When a neutral oxygen vacancy in RaMnTeO6 in #149 (27 atoms/cell) is calculated with r²SCAN, the mean outward shift of the defect site's first shell of neighbours is 0.002 Å and the largest shift of a host atom is 0.206 Å.

When a neutral iron-on-cobalt antisite in FeCoNi2 in #164 (36 atoms/cell) is calculated with r²SCAN, the mean outward shift of the defect site's first shell of neighbours is 0.019 Å and the largest shift of a host atom is 0.033 Å.

When a neutral aluminum-on-antimony antisite (site 2 of 2) in ordered AlAs0.6Sb0.4 in #160 (40 atoms/cell) is calculated with r²SCAN, the mean outward shift of the defect site's first shell of neighbours is -0.053 Å and the largest shift of a host atom is 0.105 Å.

We ran r²SCAN on a neutral aluminum vacancy (site 1 of 3) in ordered In0.5Ga0.125Al0.375P in #6 (32 atoms/cell) and found that its mean outward shift of the defect site's first shell of neighbours is 0.028 Å and its largest shift of a host atom is 0.387 Å.

We ran r²SCAN on a neutral zirconium-on-lead antisite in Tl2PbZrS4 in #15 (32 atoms/cell) and found that its mean outward shift of the defect site's first shell of neighbours is -0.249 Å and its largest shift of a host atom is 0.335 Å.

We ran r2SCAN+D3(BJ) on a neutral sulfur-on-tin antisite in 2H-tin(IV) sulfide in #164 (27 atoms/cell) and found that its mean outward shift of the defect site's first shell of neighbours is -0.095 Å and its largest shift of a host atom is 0.099 Å.

We ran HSE06 on a neutral Mo vacancy in VMoF6 in R-3 (32-atom cell) and found that its mean outward shift of the defect site's first shell of neighbours is 0.179 Å and its largest shift of a host atom is 0.221 Å.

We ran r²SCAN on a neutral selenium vacancy (next to 4 Sc) in MgYSc4Se8 in #160 (28 atoms/cell) and found that its mean outward shift of the defect site's first shell of neighbours is -0.072 Å and its largest shift of a host atom is 0.270 Å.

When a neutral molybdenum-on-tungsten antisite (next to 6 Nb and 2 W) in Nb3W3Mo2 in #166 (32 atoms/cell) is calculated with r²SCAN, the mean outward shift of the defect site's first shell of neighbours is -0.005 Å and the largest shift of a host atom is 0.007 Å.

When a neutral tellurium vacancy (site 4 of 5) in ordered Cd0.4Zn0.6Te in #8 (30 atoms/cell) is calculated with HSE06, the mean outward shift of the defect site's first shell of neighbours is -0.073 Å and the largest shift of a host atom is 1.140 Å.

We ran r2SCAN+rVV10 on a neutral Se vacancy (site 2 of 4) in TaW2MoSe8 in P-6m2 (36-atom cell) and found that its mean outward shift of the defect site's first shell of neighbours is -0.070 Å and its largest shift of a host atom is 0.076 Å.

When a neutral nitrogen vacancy (site 1 of 2) in Hf8Al4CN3 in #164 (48 atoms/cell) is calculated with r²SCAN, the mean outward shift of the defect site's first shell of neighbours is 0.051 Å and the largest shift of a host atom is 0.065 Å.